amorphous W–Nb (76 at.% W and 24 at.% Nb)
functional: r²SCAN
remark: a learned potential made the glass
ρ: 15.84 g cm⁻³
mean coordination: 12.9
bond length averaged over all bonds: 2.921 Å
formation energy E_f: 0.341 eV per atom

amorphous Sn–Ge–Sb–Se (15 at.% Sn, 13 at.% Ge, 22 at.% Sb and 50 at.% Se)
functional: r²SCAN+rVV10
remark: a learned potential made the glass
ρ: 5.335 g cm⁻³
elastic modulus (E): 24.4 GPa
mean coordination: 2.89
bond length averaged over all bonds: 2.667 Å
formation energy E_f: -0.195 eV per atom

amorphous Sn61In32Ge7 oxide
functional: r²SCAN+rVV10
remark: a learned potential made the glass
ρ: 6.628 g cm⁻³
elastic modulus (E): 125 GPa
average cation coordination number: 5.81
bond length averaged over all bonds: 2.086 Å
formation energy E_f: -1.75 eV per atom

amorphous Hf50Si50 oxynitride with 50% N
functional: r²SCAN+rVV10
remark: a learned potential made the glass
ρ: 6.676 g cm⁻³
elastic modulus (E): 154 GPa
average cation coordination number: 4.96
bond length averaged over all bonds: 1.963 Å
formation energy E_f: -2.31 eV per atom

amorphous silicon zinc aluminum oxide (Zn/(Si+Zn+Al) = 0.18, Al/(Si+Zn+Al) = 0.16)
functional: r²SCAN+rVV10
remark: a learned potential made the glass
ρ: 2.806 g cm⁻³
elastic modulus (E): 75.1 GPa
average cation coordination number: 4.08
bond length averaged over all bonds: 1.720 Å
formation energy E_f: -2.80 eV per atom

amorphous hafnium titanium silicon oxide (Hf0.73Ti0.15Si0.12O2)
functional: r²SCAN+rVV10
remark: a learned potential made the glass
ρ: 7.696 g cm⁻³
elastic modulus (E): 128 GPa
average cation coordination number: 5.96
bond length averaged over all bonds: 2.046 Å
formation energy E_f: -3.55 eV per atom

amorphous SiLaAlON (29.5 at.% Si, 6.7 at.% La, 5.9 at.% Al, 17.9 at.% O and 40 at.% N)
functional: r²SCAN+rVV10
remark: a learned potential made the glass
ρ: 3.712 g cm⁻³
elastic modulus (E): 160 GPa
average cation coordination number: 4.50
bond length averaged over all bonds: 1.966 Å
formation energy E_f: -1.80 eV per atom

amorphous Sn-Zn-In-O (cation ratio Sn:Zn:In = 44:29:27)
functional: r²SCAN+rVV10
remark: a learned potential made the glass
ρ: 6.467 g cm⁻³
elastic modulus (E): 115 GPa
average cation coordination number: 5.34
bond length averaged over all bonds: 2.076 Å
formation energy E_f: -1.72 eV per atom

amorphous Ge28Sb17Te55
functional: a learned potential
ρ: 5.747 g cm⁻³
number density of atoms: 31.12 atoms/nm³
mean coordination number ⟨r⟩: 3.156

amorphous AlHfSiON (34 at.% Al, 5 at.% Hf, 2.5 at.% Si, 43.9 at.% O and 14.6 at.% N)
functional: r²SCAN+rVV10
remark: a learned potential made the glass
ρ: 4.160 g cm⁻³
elastic modulus (E): 172 GPa
average cation coordination number: 4.52
bond length averaged over all bonds: 1.867 Å
formation energy E_f: -2.74 eV per atom

amorphous Ge–Sb–Se (17 at.% Ge, 26 at.% Sb and 57 at.% Se)
functional: r²SCAN+rVV10
remark: a learned potential made the glass
ρ: 4.974 g cm⁻³
elastic modulus (E): 19.7 GPa
mean coordination: 2.64
bond length averaged over all bonds: 2.556 Å
formation energy E_f: -0.167 eV per atom

amorphous Co–Ta–B (59 at.% Co, 20 at.% Ta and 21 at.% B)
functional: r²SCAN
remark: a learned potential made the glass
ρ: 11.07 g cm⁻³
mean coordination: 11.9
bond length averaged over all bonds: 2.490 Å
formation energy E_f: -0.0735 eV per atom

amorphous indium zinc zirconium oxide (Zn/(In+Zn+Zr) = 0.15, Zr/(In+Zn+Zr) = 0.07)
functional: r²SCAN+rVV10
remark: a learned potential made the glass
ρ: 6.687 g cm⁻³
elastic modulus (E): 110 GPa
average cation coordination number: 5.51
bond length averaged over all bonds: 2.140 Å
formation energy E_f: -1.91 eV per atom

amorphous ZrHfON (24.8 at.% Zr, 12.8 at.% Hf, 37.5 at.% O and 25 at.% N)
functional: r²SCAN+rVV10
remark: a learned potential made the glass
ρ: 7.008 g cm⁻³
elastic modulus (E): 144 GPa
average cation coordination number: 6.04
bond length averaged over all bonds: 2.152 Å
formation energy E_f: -2.83 eV per atom

amorphous Ge52Zr30Hf18 oxide
functional: r²SCAN+rVV10
remark: a learned potential made the glass
ρ: 5.528 g cm⁻³
elastic modulus (E): 94.3 GPa
average cation coordination number: 5.36
bond length averaged over all bonds: 1.980 Å
formation energy E_f: -2.65 eV per atom

amorphous SiAlON (25.6 at.% Si, 13.2 at.% Al, 41.6 at.% O and 19.6 at.% N)
functional: r²SCAN+rVV10
remark: a learned potential made the glass
ρ: 2.820 g cm⁻³
elastic modulus (E): 141 GPa
average cation coordination number: 4.14
bond length averaged over all bonds: 1.732 Å
formation energy E_f: -2.35 eV per atom

amorphous Ge–As–Se–S (24 at.% Ge, 24 at.% As, 41.6 at.% Se and 10.4 at.% S)
functional: a learned potential
ρ: 4.047 g cm⁻³
number density of atoms: 34.04 atoms/nm³
mean coordination number ⟨r⟩: 2.727

amorphous Sn71W20Ge9 oxide
functional: r²SCAN+rVV10
remark: a learned potential made the glass
ρ: 6.400 g cm⁻³
elastic modulus (E): 103 GPa
average cation coordination number: 5.64
bond length averaged over all bonds: 2.002 Å
formation energy E_f: -1.83 eV per atom

amorphous hafnium lanthanum yttrium zirconium oxide (La/(Hf+La+Y+Zr) = 0.24, Y/(Hf+La+Y+Zr) = 0.21, Zr/(Hf+La+Y+Zr) = 0.2)
functional: r²SCAN+rVV10
remark: a learned potential made the glass
ρ: 6.945 g cm⁻³
elastic modulus (E): 119 GPa
average cation coordination number: 6.49
bond length averaged over all bonds: 2.254 Å
formation energy E_f: -3.76 eV per atom

amorphous indium hafnium gallium oxide (Hf/(In+Hf+Ga) = 0.16, Ga/(In+Hf+Ga) = 0.07)
functional: r²SCAN+rVV10
remark: a learned potential made the glass
ρ: 7.149 g cm⁻³
elastic modulus (E): 107 GPa
average cation coordination number: 5.57
bond length averaged over all bonds: 2.131 Å
formation energy E_f: -2.14 eV per atom

amorphous Fe–W–B (69 at.% Fe, 5 at.% W and 26 at.% B)
functional: r²SCAN
remark: a learned potential made the glass
ρ: 8.136 g cm⁻³
mean coordination: 12.0
bond length averaged over all bonds: 2.450 Å
formation energy E_f: 0.0288 eV per atom

amorphous niobium titanium silicon oxide (Ti/(Nb+Ti+Si) = 0.3, Si/(Nb+Ti+Si) = 0.16)
functional: r²SCAN+rVV10
remark: a learned potential made the glass
ρ: 3.755 g cm⁻³
elastic modulus (E): 73.7 GPa
average cation coordination number: 5.14
bond length averaged over all bonds: 1.891 Å
formation energy E_f: -2.96 eV per atom

amorphous HfAlON (22.7 at.% Hf, 16.5 at.% Al, 41.9 at.% O and 18.8 at.% N)
functional: r²SCAN+rVV10
remark: a learned potential made the glass
ρ: 7.516 g cm⁻³
elastic modulus (E): 165 GPa
average cation coordination number: 5.36
bond length averaged over all bonds: 2.024 Å
formation energy E_f: -2.86 eV per atom

amorphous La-Al-O (cation ratio La:Al = 87:13)
functional: r²SCAN+rVV10
remark: a learned potential made the glass
ρ: 5.985 g cm⁻³
elastic modulus (E): 82.4 GPa
average cation coordination number: 6.23
bond length averaged over all bonds: 2.407 Å
formation energy E_f: -3.62 eV per atom